First-principles data

crystal; case; theory; remark; E_FS^seg, bulk TiSi2 substitutional site to TiSi2 fracture surface (negative if bound) [eV]
As in place of Si at the coincidence-lattice heterointerface of C54 TiSi2(001) and N-terminated TiN(111); one solute atom per 1.38 nm², matched at 7:19 surface cells, rotated by 4.2°, TiN strained by -3.1% and -3.6%, with a the shortest axis and c the longest; r2SCAN; "not checked against measurements; an idealized interface, with no sites tried inside the TiN; the host has moments that may be an artifact; the conductor would break within itself first; the fracture surfaces are metastable"; -1.50